First-principles data

Calculations on Ac3LuO6 [Cm] with r2SCAN yield a CBM effective mass of 0.36 mₑ.